Simulation summary

Crystal; Symmetry; System; Functional; Remark; Result
ordered Ge₀.₆₂₅Si₀.₃₇₅; P3m1, No. 156; -0.8% uniaxial strain along [1-100]; DFT (PBEsol); -; "strain energy 0.632 meV per atom; tension-positive uniaxial stress -1.146 GPa"
ZnCdHfGeO6; R3; +0.75% biaxial strain in the (0001) plane; DFT (PBE); -; "strain energy 1.351 meV per atom; average of the two in-plane principal stresses (tension taken as positive) 2.652 GPa"
tetragonal rutile VO₂; -; +2% biaxial strain in the (001) plane, other dimensions held; MACE-MPA-0 (machine-learned potential); doubtful: it relaxed to a cell whose proportions differ from the given one's by over 8%; "strain energy 9.801 meV per atom; average of the two in-plane principal stresses (tension taken as positive) 5.917 GPa"
perovskite KZnF₃; -; -2.25% uniaxial strain along [001]; DFT (r2SCAN); -; "strain energy 2.971 meV per atom; tension-positive uniaxial stress -3.112 GPa"
Pb2 Se4 Si1; P2₁/c, No. 14; +3% uniaxial strain along [001]; DFT (PBE); -; "strain energy 1.320 meV per atom; tension-positive uniaxial stress 0.470 GPa"
Li₂O (lithium oxide); Fm3̄m, No. 225; +3.6% biaxial strain in the (110) plane; WC; -; "strain energy 11.38 meV per atom; average of the two in-plane principal stresses (tension taken as positive) 5.843 GPa"
S2 Se2 Sn1 Ti1; Cm, No. 8; -3.6% uniaxial strain along [100]; DFT (PBE); -; "strain energy 4.893 meV per atom; tension-positive uniaxial stress -1.705 GPa"
ordered Cd₀.₇₅Zn₀.₂₅S; P4̄3m, No. 215; +3% shear strain between [001] and [110]; DFT (PBEsol); -; "strain energy 1.958 meV per atom; shear stress 0.907 GPa"
Br3 Sb1; C2/m, No. 12; -2.4% uniaxial strain along [100]; r²SCAN+D4; -; "strain energy 1.428 meV per atom; tension-positive uniaxial stress -0.506 GPa"
cubic BaTiO₃; Pm3̄m, No. 221; +1.6% biaxial strain in the (110) plane; DFT (PBE); -; "strain energy 6.785 meV per atom; average of the two in-plane principal stresses (tension taken as positive) 5.271 GPa"
hcp Cd; P63/mmc; -2% biaxial strain in the (0001) plane; DFT (PBE); doubtful; strain energy 9.599 meV per atom
ZrPtS₄ (zirconium platinum sulfide); P2/m, No. 10; -0.75% biaxial strain in the (100) plane; PET-OMAD-S+D3(BJ) (machine-learned potential); -; "strain energy 0.819 meV per atom; average of the two in-plane principal stresses (tension taken as positive) -1.001 GPa"
ordered Sn₀.₅Si₀.₁₂₅Ge₀.₃₇₅; P3m1, No. 156; +3% biaxial strain in the (0001) plane; GFN1-xTB (tight binding); -; "strain energy 14.26 meV per atom; average of the two in-plane principal stresses (tension taken as positive) 2.594 GPa"
rutile TiO2; P42/mnm; -1.2% uniaxial strain along [001]; Buckingham (force field); -; "strain energy 1.683 meV per atom; tension-positive uniaxial stress -4.454 GPa"
Nb4CN3; P-3m1; +0.5% uniaxial strain along [0001]; SevenNet-0 (machine-learned potential); -; "strain energy 0.274 meV per atom; tension-positive uniaxial stress 1.526 GPa"
HgZn5S4Se2; Cm; +1.5% biaxial strain in the (001) plane, other dimensions held; SevenNet-0+D3(BJ) (machine-learned potential); -; "strain energy 4.500 meV per atom; average of the two in-plane principal stresses (tension taken as positive) 2.159 GPa"
chalcopyrite CuAlSe₂; -; +1.5% biaxial strain in the (001) plane; DFT (PBE); -; "strain energy 2.112 meV per atom; average of the two in-plane principal stresses (tension taken as positive) 1.091 GPa"
Br1 Ca1 Cs1 I2; Pmmm, No. 47; +2% biaxial strain in the (001) plane, other dimensions held; RPBE; -; "strain energy 3.470 meV per atom; average of the two in-plane principal stresses (tension taken as positive) 0.569 GPa"
Fe₂Mo intermetallic; P6₃/mmc, No. 194; +1% uniaxial strain along [11-20]; EAM (force field); -; "strain energy 1.004 meV per atom; tension-positive uniaxial stress 2.448 GPa"
Zr2V2WRe; C2/m; +4.5% shear strain between [010] and [100]; PET-OMAD-S (machine-learned potential); -; "strain energy 5.117 meV per atom; shear stress 2.291 GPa"
Hf₄PtSi₃ (hafnium platinum silicide); Pm, No. 6; +4.5% biaxial strain in the (001) plane; PET-OMat-S (machine-learned potential); -; "strain energy 50.25 meV per atom; average of the two in-plane principal stresses (tension taken as positive) 9.415 GPa"
niningerite (MgS); -; -0.5% uniaxial strain along [001]; SevenNet-l3i5 (machine-learned potential); -; "strain energy 0.138 meV per atom; tension-positive uniaxial stress -0.494 GPa"
ordered Mg₀.₅Hg₀.₅I₂; P4̄m2, No. 115; -1.5% biaxial strain in the (001) plane; PBE+D3(BJ); -; "strain energy 1.270 meV per atom; average of the two in-plane principal stresses (tension taken as positive) -0.342 GPa"
Ba2LaCu3O7; Pmmm; +3% uniaxial strain along [001]; DFT (PBEsol); -; strain energy 4.479 meV per atom
LuGaPAs; Pmm2; -0.8% biaxial strain in the (010) plane; DFT (PBE); -; "strain energy 1.077 meV per atom; average of the two in-plane principal stresses (tension taken as positive) -0.797 GPa"
Ga3AlP2As2; Pmm2; -1% uniaxial strain along [001]; GFN1-xTB (tight binding); -; "strain energy 0.357 meV per atom; tension-positive uniaxial stress -0.531 GPa"
Ti6GaAs; P-6m2; +2% biaxial strain in the (0001) plane, other dimensions held; SevenNet-l3i5 (machine-learned potential); -; "strain energy 11.05 meV per atom; average of the two in-plane principal stresses (tension taken as positive) 5.157 GPa"
Pb3 S2 Se1; P3̄m1, No. 164; -3% biaxial strain in the (0001) plane; PET-OMat-S (machine-learned potential); -; "strain energy 10.36 meV per atom; average of the two in-plane principal stresses (tension taken as positive) -2.026 GPa"
Ti₇V intermetallic; P6̄m2, No. 187; +2% biaxial strain in the (0001) plane, other dimensions held; MEAM (force field); -; "strain energy 10.45 meV per atom; average of the two in-plane principal stresses (tension taken as positive) 4.702 GPa"
19H-SiC; -; +4.5% uniaxial strain along [0001], other dimensions held; MACE-MPA-0 (machine-learned potential); -; "strain energy 33.13 meV per atom; tension-positive uniaxial stress 21.32 GPa"
CoFe; C2/m; +4.5% uniaxial strain along [010]; EAM (force field); -; "strain energy 12.57 meV per atom; tension-positive uniaxial stress 8.187 GPa"
CuAlTi₂O₆ (copper aluminum titanium oxide); R3, No. 146; +2.4% biaxial strain in the (0001) plane; r²SCAN+D3(BJ); -; "strain energy 15.91 meV per atom; average of the two in-plane principal stresses (tension taken as positive) 10.74 GPa"